Computed values

TiSi$_{2}$ thermal ALD using TiCl$_{4}$ as the first precursor and SiH$_{3}$N(CH$_{3}$)$_{2}$ as the second, on the Si/Ti-terminated C54-TiSi$_{2}$(131) substrate (a < b < c), doses: 10 Pa for 2 s then 100 Pa for 10 s, with 5 s purges | a mean-field microkinetic model on RPBE//rev-vdW-DF2 (worse than guessing on published processes) (remark: this model missed its lab check; some by-products' volatility is assumed; saturation is unsure, as dense layers rebuild the surface; no growth of TiSi2; that may be false, as this functional puts deposition too far uphill) | net Si GPC at 200 °C 0.00 atoms/nm² | net Ti GPC at 200 °C 0.00 atoms/nm² | net Si GPC at 300 °C 0.00 atoms/nm² | net Ti GPC at 300 °C 0.00 atoms/nm²